Computed values

HfFe4Ga [F-43m]
functional: r²SCAN
plasma frequency: 3.33 eV
rms Fermi velocity: 2.56 ×10⁵ m/s
resistivity times mean free path: 13.5 ×10⁻¹⁶ Ω m²
spin polarisation of current: 40 %